{"formula": "H2O2-mediated Ga-N cleavage of cluster Ga(OH)F(H2O)-NHGa(OH)2(H2O) (modelling GaN) in aqueous solution, O-O bond kept", "case": "3 further explicit waters, etchant at 1 mol/L, a path on which the metal first binds the new group", "xc": "r²SCAN-D4/SMD//B3LYP-D4", "remark": "this method missed its lab check; the metal has fewer neighbors than in many solids, so may react far more easily than its film; the metal may hold too few waters; ωB97M-V's barriers on metals are below measured ones; forms with a further bridge, which can be much lower, were left out", "activation free energy at 25 °C (largest rise from the reactants or any earlier minimum) [kJ mol⁻¹]": 70.0, "log10(k_Eyring/s⁻¹) per bond at 25 °C with 1 mol/L etchant": 0.5}